Simulation summary

| formula | symmetry | case | method | remark | result | lab value |
|---|---|---|---|---|---|---|
| HfSiC2 | P3m1 | -2.4% [1-100] uniaxial strain, lateral dimensions fixed | r²SCAN | - | hole effective mass (harmonic mean over directions) 0.625 m_e | - |
| CdInAlO4 | R3m | - | RPBE | - | hole effective mass (harmonic mean over directions) 3.354 m_e | - |
| zinc-blende AlAs | F-43m | -1.6% biaxial strain in the (110) plane | r²SCAN | - | hole effective mass (harmonic mean over directions) 0.274 m_e; strain energy 6.132 meV per atom; ⟨σ∥⟩ (tension positive) -2.670 GPa | - |
| rock-salt SrS | Fm-3m | +2.4% biaxial strain in the (001) plane | GGA-PBE | - | hole effective mass (harmonic mean over directions) 0.536 m_e | - |
| cubic boron phosphide | - | -1.2% equibiaxial strain in (001) | WC | - | hole effective mass (harmonic mean over directions) 0.278 m_e | - |
| Na4I3Cl | Pm-3m | - | GGA-PBEsol | - | hole effective mass (harmonic mean over directions) 0.803 m_e; Voigt–Reuss–Hill shear modulus 9.81 GPa; modulus of elasticity (Hill average) 24.92 GPa; isotropic Poisson ratio (VRH) 0.271; longitudinal wave speed cL in a polycrystal 3.012 km/s; transverse sound velocity vt of the polycrystalline aggregate 1.689 km/s | - |
| zinc telluride (ZnTe) | - | at 1.5 GPa | GGA-PBEsol | - | hole effective mass (harmonic mean over directions) 0.189 m_e; Voigt–Reuss–Hill shear modulus 24.62 GPa; modulus of elasticity (Hill average) 64.68 GPa; elastic tensor component C11 78.57 GPa; elastic tensor component C12 47.29 GPa | ZnTe (F-43m) at ambient pressure: shear modulus 23.5 GPa, Young's modulus 61.1 GPa, C12 40.7 GPa (300 K); ZnTe (cubic, F-43m) at ambient pressure: C11 71.34 GPa (single crystal, 298 K); ZnTe (zincblende, F-43m) at ambient pressure: hole mass 0.65 m_e |
| cubic perovskite CsCaBr3 | Pm-3m | - | GGA-PBE | doubtful | hole effective mass (harmonic mean over directions) 1.435 m_e | - |
| rutile magnesium fluoride | - | +1% uniaxial deformation along [001] | GGA-PBEsol | - | hole effective mass (harmonic mean over directions) 2.968 m_e; strain energy 0.346 meV per atom; σ (uniaxial, tension positive) 1.579 GPa | - |
| BAl2P2As | I-4m2 | - | GGA-PBEsol | - | hole effective mass (harmonic mean over directions) 0.288 m_e; Voigt–Reuss–Hill shear modulus 53.26 GPa; modulus of elasticity (Hill average) 135.2 GPa; elastic tensor component C11 176.4 GPa; elastic tensor component C12 36.04 GPa | - |
| InAl2P2As | P3m1 | - | GGA-PBE | - | hole effective mass (harmonic mean over directions) 0.245 m_e | - |
| scheelite-type strontium molybdate | - | - | DFT-LDA | doubtful | hole effective mass (harmonic mean over directions) 2.250 m_e | - |
| thallium(I) chloride (TlCl) | Fm-3m | - | GGA-PBE | - | hole effective mass (harmonic mean over directions) 0.448 m_e | TlCl (CsCl structure, Pm-3m): hole mass 0.58 m_e (along parallel, polaron mass, X point) |
| vacancy-ordered double perovskite cesium tin(IV) chloride | Fm-3m | -1% equibiaxial strain in (001) | DFT-LDA | doubtful | hole effective mass (harmonic mean over directions) 1.666 m_e | - |
| Al2NP | Pmc2_1 | - | GGA-PBE | - | hole effective mass (harmonic mean over directions) 0.462 m_e | - |
| thiogallate-type cadmium thioaluminate | - | - | r²SCAN | doubtful | hole effective mass (harmonic mean over directions) 1.954 m_e | - |
| rock-salt calcium selenide | - | at 3 GPa | GGA-PBEsol | - | hole effective mass (harmonic mean over directions) 0.364 m_e; Voigt–Reuss–Hill shear modulus 39.14 GPa; modulus of elasticity (Hill average) 97.33 GPa; elastic tensor component C11 149.2 GPa; elastic tensor component C12 20.27 GPa | - |
| zinc-blende InP | F-43m | -2.4% uniaxial strain along [111] | mBJ | - | hole effective mass (harmonic mean over directions) 0.258 m_e | unstrained InP (F-43m): hole mass 0.4 m_e (298 K) |
| ordered Mg0.5Zn0.5Te | P-4m2 | (001) in-plane biaxial strain of +1%, no out-of-plane cell relaxation | MS2 | - | hole effective mass (harmonic mean over directions) 0.327 m_e | - |
| Ag2AlInTe4 | I-4 | - | GGA-PBEsol | - | hole effective mass (harmonic mean over directions) 0.179 m_e; Voigt–Reuss–Hill shear modulus 15.86 GPa; modulus of elasticity (Hill average) 42.78 GPa; highest Γ-point phonon frequency of the simulation cell 296.3 1/cm; mixing energy relative to AgInTe2 and AgAlTe2 in the I-42d structure 0.655 meV per atom; isotropic Poisson ratio (VRH) 0.348 | - |
| B2AlN3 | Imm2 | - | r2SCAN+D4 | - | hole effective mass (harmonic mean over directions) 0.736 m_e | - |
| SiGe | Pmma | - | GGA-PBEsol | doubtful: the gap is so narrow that the bands may be inverted | hole effective mass (harmonic mean over directions) 0.138 m_e | - |
| alpha-Zr2N2S | - | (0001) in-plane biaxial strain of +2%, no out-of-plane cell relaxation | mBJ | - | hole effective mass (harmonic mean over directions) 0.529 m_e | - |
| B2PSb | R3m | -3% uniaxial strain along [0001] | PBE+D3(BJ) | - | hole effective mass (harmonic mean over directions) 0.258 m_e | - |